the reaction Rh(MeCp)(chd)* → Rh(MeCp)* + chd* on Rh(111) precovered with 5.7 NH per nm² (1.57 nm² cell, chd: 1,3-cyclohexadiene) was studied in r²SCAN+rVV10//rev-vdW-DF2 (remark: the same calculation in rev-vdW-DF2 missed its lab check on clean surfaces' barriers; DFT didn't follow the whole path; the slab's lower magnetic state isn't used), where its activation barrier relative to the adsorbed reactant equals 1.53 eV and its TS energy vs. gas-phase reactant equals 0.48 eV.